* ferroelectric orthorhombic (Pca2_1) ZrO₂ with 1.56% uncompensated oxygen vacancies (per O site), single-domain (001)-oriented film, 0% biaxial strain, Zr₃₂O₆₃ supercell, axis 1 along the long axis, axis 3 along the polarization referenced to fluorite: r2SCAN meta-GGA (remark: not checked against measurements) stiffness coefficient C44 86 GPa, stiffness coefficient C55 84 GPa, stiffness coefficient C66 122 GPa
* tungsten (space group No. 229), under uniaxial compression along [111], all other stress components relaxed: RPBE (remark: past the first instability in r2SCAN) true compressive stress at 30% compression 504.7 GPa
* amorphous InGaZnO₄ cooled from the melt at 270 K/ps, In atom (bonded to 5 O at 2.04 to 2.25 Å), defect-free, melt-quenched sample 6: r²SCAN with semicore states (remark: such values missed their lab check, which had only other elements; a learned potential made the glass) ¹¹⁵In quadrupolar coupling constant C_Q 240 MHz
* monoclinic hafnium dioxide, Al substitutional on Hf complexed with a N substitutional on O, charge -1, spin 1/2, on the O site with 3 Hf at a mean 2.08 Å, about C1 symmetry, nucleus: Hf with 6 O at 2.03 to 2.28 Å and 1 N at 2.17 Å, 2.17 Å from the atom with the most spin: PBEsol on HSE06 geometries (remark: this charge is never the stable one; the isotropic part lacks core polarization) isotropic hyperfine coupling constant of ¹⁷⁷Hf -24.4 MHz, b(¹⁷⁷Hf) in A∥ = a + 2b 1.04 MHz
* ScAl7N8 (space group Cm), Co on Al's site, an ordered alloy, on the 2a site with 4 N neighbours at a mean 1.91 Å: r2SCAN meta-GGA N_unpaired (q = +1) 5, N_unpaired (q = 0) 4, N_unpaired (q = -1) 3, N_unpaired (q = -2) 2, Co local moment for q = +1 (PAW sphere) 2.99 μB, Co local moment for q = 0 (PAW sphere) 2.81 μB
* amorphous In-Ga-Zn oxide (In:Ga:Zn = 5:1:6), O atom (bonded to 2 In and 2 Zn; 2.73 Å from the defect) at an O vacancy holding one H (charge -1; as H on metal; the missing O was bonded to 2 In and 2 Zn; nearest metals Zn at 1.8 Å, In at 2.0 Å, Zn at 2.3 Å, In at 2.7 Å and In at 3.7 Å): r2SCAN meta-GGA (remark: such values missed their lab check; a learned potential made the glass; it may ionize in a larger cell; metals trap two of the electrons, and in HSE06 such forms are almost never as stable as charge +1) ¹⁷O C_Q -1.82 MHz, EFG asymmetry parameter η 0.60
* O vacancy in an O-enriched stack of monoclinic HfO₂(010) between Mo(110) electrodes, 5.6 extra O per nm², N = 9.4×10¹³ cm⁻², m-HfO₂ site coordinated to 4 Hf, 6.8 Å from the electrode's outermost plane at interface 1: LAK (remark: one site in one model; not checked against measurements) defect formation energy at the electrode Fermi level, referenced to O₂ molecules 6.69 eV, scavenging energy for moving this site's O to an interstitial site inside the electrode (negative = favourable) 6.02 eV, E(O moved to nearer interface) − E(O at this site) 2.87 eV
* clean (0001) facet of Ru, reaction Hf(NMe2)4 → Hf(NMe2)3* + NMe2* (Hf(NMe2)4 = tetrakis(dimethylamido)hafnium) at a full inhibitor layer of thiophene (bound by thiophene → C4H4S*; 2.5 per nm²), 1.57 nm² supercell: rev-vdW-DF2//r²SCAN+rVV10 (remark: not checked against measurements) reaction energy from the separated reactants to the adsorbed products -0.02 eV
* tantalum disilicide (space group No. 180), Si randomly substituted for Ta, c = 12.2/100 per lattice site, or 37% relative to Ta sites only: LDA on PBEsol geometries (remark: the lattice partly rebuilt itself on relaxing) electronic density of states at the Fermi energy, N(EF) 0.32 states/(eV atom)
* MeOH adsorbed on bare Rh(111), coverage 1.01 per nm², intact: rev-vdW-DF2 (remark: the same calculation in r2SCAN+rVV10 missed its lab check) binding energy to the surface (negative if bound) -0.66 eV
* an O vacancy in amorphous Ga2O3, 180-atom sample no. 3: DD-PBE0 + transition-state theory with r²SCAN prefactors (remark: a learned potential made the glass; not checked against measurements) log10 D (cm²/s) at 100 °C, EF at the CBM, with trapping in charge state 0 -44.5, log10 D (cm²/s) at 200 °C, EF at the CBM, with trapping in charge state 0 -35.5, log10 D (cm²/s) at 300 °C, EF at the CBM, with trapping in charge state 0 -29.6, log10 D (cm²/s) at 400 °C, EF at the CBM, with trapping in charge state 0 -25.4
* fcc copper, substitutional P: r2SCAN meta-GGA (remark: the same calculation in PBEsol missed its lab check) isotropic elastic dipole (positive for lattice expansion) 1.4 eV
* RuAl (space group Pm-3m), off-center O on Ru's site: r2SCAN meta-GGA Ω_rel (supercell size: 216 sites) 2.3 Å³, d_min(defect–Al) 1.83 Å, off-center displacement of the O defect atom 1.23 Å, Q_Bader(O), defect atom -1.49 e
* zinc-blende aluminum arsenide, Sn substitutional on As: G₀W₀@r²SCAN + r²SCAN relaxation energies (remark: not converged with the cell's size; not checked against measurements) (1+/0) charge transition level above the VBM 0.46 eV, (0/1-) charge transition level above the VBM 0.94 eV
* dissociation of adsorbed MoN(CO)₂ into adsorbed Mo(CO)₂ and N on Mo(110): harmonic transition-state theory on r²SCAN+rVV10//rev-vdW-DF2 (remark: the same calculation in rev-vdW-DF2 missed its lab check on barriers) decadic logarithm of the forward rate coefficient in s⁻¹ at 200 °C 5.3, decadic logarithm of the forward rate coefficient in s⁻¹ at 300 °C 6.6, decadic logarithm of the forward rate coefficient in s⁻¹ at 400 °C 7.5, log10 of the reverse rate constant in s⁻¹ at 300 °C, per site at unit coverages 8.2
* clean InP(110) with adsorbed B₂H₆, non-dissociative adsorption, θ = 0.68 nm⁻²: ωB97M-V//r²SCAN+rVV10 (remark: the same calculation in r2SCAN+rVV10 missed its lab check) binding energy to the surface (negative if bound) -0.41 eV